We ran r2SCAN meta-GGA on CdHg4STe4 [Imm2] and found that its ΔH_f is -0.28 eV per atom.

When hexagonal Ti3Rh3Ni2B [P-62m] is calculated with MACE-MPA-0 (machine-learned potential), the ΔH_f is -0.67 eV per atom.

We ran MS2 on AgSc2In [Pmmm] and found that its ΔH_f is -0.44 eV per atom.

When orthorhombic MgCdZn4Se6 [Pmm2] is calculated with r2SCAN meta-GGA, the ΔH_f is -0.92 eV per atom.

We ran r2SCAN meta-GGA on tetragonal Hf2TiCN2 [I4/mmm] and found that its ΔH_f is -1.75 eV per atom.

We ran HSE06 hybrid DFT on tetragonal Y2ZrInN [P4/mmm] (remark: doubtful: it includes the strain energy of another functional's geometry) and found that its ΔH_f is -1.02 eV per atom.

We ran AM05 on rhombohedral AlVCl6 [R-3] (remark: doubtful: it includes the strain energy of another functional's geometry) and found that its ΔH_f is -1.18 eV per atom.

We ran DFT-LDA on CrMoNi8 [P4/m] and found that its ΔH_f is -0.08 eV per atom.

We ran DFT (PBEsol) on tetragonal Al5P4As [I-4m2] and found that its ΔH_f is -0.54 eV per atom.

When triclinic Mg6Se2TeS3 [P1] is calculated with PBEsol+D3(BJ) (remark: doubtful: it includes the strain energy of another functional's geometry), the ΔH_f is -1.26 eV per atom.

When Ra2ZrTiO6 [Fm-3m] is calculated with DFT (PBEsol), the ΔH_f is -3.20 eV per atom.

When tetragonal BaMg2Sb2 [I4/mmm] is calculated with r2SCAN meta-GGA, the ΔH_f is -0.92 eV per atom.

We ran DFT-LDA on tetragonal Au2ZnGeTe4 [I-4] and found that its ΔH_f is -0.07 eV per atom.

We ran HSE06 hybrid DFT on trigonal Zn2CdS2Se [P3m1] and found that its ΔH_f is -0.60 eV per atom.

We ran PET-OMat-S (machine-learned potential) on orthorhombic Sc2ZrZnCu2Al3 [Amm2] and found that its ΔH_f is -0.40 eV per atom.

When trigonal RbPbIrH6 [P3m1] is calculated with RPA@r2SCAN, the ΔH_f is -0.09 eV per atom.

When trigonal HfNb2Ru3N6 [P312] is calculated with r2SCAN meta-GGA, the ΔH_f is -0.49 eV per atom.

We ran DFT-LDA on orthorhombic CuCd [Pnma] and found that its ΔH_f is 0.04 eV per atom.

When tetragonal BaMgGaSn2 [I-4m2] is calculated with r2SCAN meta-GGA, the ΔH_f is -0.46 eV per atom.

We ran TM on tetragonal Pb4CdTe5 [I4/m] and found that its ΔH_f is -0.36 eV per atom.

When trigonal Rb2SnCl6 [P-3m1] is calculated with SOGGA, the ΔH_f is -1.51 eV per atom. Experimentally, Rb2SnCl6 (Fm-3m) has a formation enthalpy of -1529 kJ/mol, or -1.761 eV/atom (single crystal, 298 K).

We ran r2SCAN+D3(BJ) on rhombohedral Ti6WO12 [R-3] and found that its ΔH_f is -3.01 eV per atom.

When tetragonal Hf2MoSb [P4/mmm] is calculated with DFT (PBEsol), the ΔH_f is -0.32 eV per atom.

When cubic Hf2RuRh [Fm-3m] is calculated with r2SCAN meta-GGA, the ΔH_f is -0.88 eV per atom.